compound & space group & method & result \\
\hline
LaY3Cu4 & P4/mmm & r²SCAN & Y–Cu nearest-neighbor distance 2.98 angstrom; La–Cu nearest-neighbor distance 3.10 angstrom \\
AgBiCuF6 & C2/c & r²SCAN+U & Cu–F nearest-neighbor distance 1.92 angstrom; Bi–F nearest-neighbor distance 2.17 angstrom; Ag–F nearest-neighbor distance 2.36 angstrom \\
RbBaHgBr5 & C2/c & r²SCAN+rVV10 & Hg–Br nearest-neighbor distance 2.63 angstrom; Ba–Br nearest-neighbor distance 3.07 angstrom; Rb–Br nearest-neighbor distance 3.30 angstrom \\
Y5Cu2Au3Al15 & I4mm & r²SCAN & Cu–Al nearest-neighbor distance 2.33 angstrom; Au–Al nearest-neighbor distance 2.45 angstrom; Y–Al nearest-neighbor distance 3.09 angstrom \\
KH4F5 & I4_1/a & r²SCAN & H–F nearest-neighbor distance 0.97 angstrom; K–F nearest-neighbor distance 2.72 angstrom \\
NbRhPtZn & I-4m2 & r²SCAN & Nb–Pt nearest-neighbor distance 2.74 angstrom; Nb–Rh nearest-neighbor distance 2.74 angstrom; Rh–Zn nearest-neighbor distance 2.74 angstrom \\
Rb2NpI2Cl4 & C2/m & r²SCAN+rVV10 & Np–Cl nearest-neighbor distance 2.60 angstrom; Np–I nearest-neighbor distance 3.01 angstrom; Rb–Cl nearest-neighbor distance 3.40 angstrom \\
La2Pt4Al5 & Fmmm & r²SCAN & Pt–Al nearest-neighbor distance 2.50 angstrom; La–Pt nearest-neighbor distance 3.17 angstrom \\
C18H20B2F6MnN12Sb & P-1 & r²SCAN+rVV10 & C–H nearest-neighbor distance 1.08 angstrom; B–H nearest-neighbor distance 1.20 angstrom; C–N nearest-neighbor distance 1.34 angstrom; Sb–F nearest-neighbor distance 1.89 angstrom; Mn–N nearest-neighbor distance 1.97 angstrom \\
Sc2IrGa2 & P4/mbm & r²SCAN & Ga–Ga nearest-neighbor distance 2.48 angstrom; Ir–Ga nearest-neighbor distance 2.61 angstrom; Sc–Ga nearest-neighbor distance 2.67 angstrom \\
AcTaS4 & I4_1/amd & r²SCAN+rVV10 & Ta–S nearest-neighbor distance 2.26 angstrom; Ac–S nearest-neighbor distance 3.04 angstrom \\
Ti2Co3In & P-3m1 & r²SCAN & Ti–Co nearest-neighbor distance 2.49 angstrom; Co–In nearest-neighbor distance 2.62 angstrom \\
BaScPd2 & P4/mmm & r²SCAN & Sc–Pd nearest-neighbor distance 2.83 angstrom; Ba–Pd nearest-neighbor distance 3.39 angstrom \\
PuMoN3 & P21/m & r²SCAN & Mo–N nearest-neighbor distance 1.80 angstrom; Pu–N nearest-neighbor distance 2.29 angstrom \\
Co2NpCl8 & C2/c & r²SCAN+U+rVV10 & Co–Cl nearest-neighbor distance 2.42 angstrom; Np–Cl nearest-neighbor distance 2.63 angstrom \\
ThSi & Pnma & r²SCAN & Si–Si nearest-neighbor distance 2.62 angstrom; Th–Si nearest-neighbor distance 3.06 angstrom \\